Calculated properties

transition-state theory on optB88-vdW//r²SCAN+rVV10 predicts that the reaction Mo(CO)6 → Mo(CO)5* + CO at a full inhibitor layer of 1-octanethiol (bound by OctSH + OH* → C8H17S* + H2O; 4.5 per nm²), less one molecule per cell, on OH-terminated amorphous Al₂O₃ (7.2 OH nm⁻²) (1.11 nm² periodic slab, gas held at 10 Pa) (remark: not checked against measurements; from a constrained structure, not a true saddle; one patch of a glass that a learned potential made; the final products' energy is unknown; the slab has a lower form; with estimated vibrations) has a log10 of the net rate per site in s⁻¹, ignoring competing reactions (150 °C) of -44.8, a log10 of the net rate per site in s⁻¹, ignoring competing reactions (250 °C) of -36.3 and a log10 of the net rate per site in s⁻¹, ignoring competing reactions (350 °C) of -30.5.

r²SCAN predicts that an O atom (bonded to 1 In, 1 Ga and 1 Zn; 2.83 Å from the defect) at an O vacancy (charge 0; the missing O was bonded to 1 Ga and 2 Zn; nearest metals Zn at 1.6 Å, Ga at 1.6 Å, Zn at 2.2 Å, Zn at 2.6 Å and Ga at 3.3 Å) in amorphous indium gallium zinc oxide with an atomic ratio of In:Ga:Zn = 1:3:6 (remark: such values missed their lab check; a learned potential made the glass) has a quadrupole coupling C_Q of ¹⁷O of 4.50 MHz and a field-gradient asymmetry η of 0.51.

scalar-relativistic Hartree-Fock gives the isolated neutral Rb–Tc diatomic system (lowest state found, impact parameter b = 0, vs. Ecm) (remark: not checked against measurements) a distance of closest approach (at 3000 eV) of 0.4654 Å.

r²SCAN-D4//ωB97X-D3(BJ) predicts that the dipolar dissociation (DD) channel e⁻ + RhH(PF₃)₃ → [PF₃]⁻ + [RhH(PF₃)₂]⁺ + e⁻ (gas phase) (remark: not checked against measurements) has a thermochemical threshold energy at 0 K of 10.04 eV.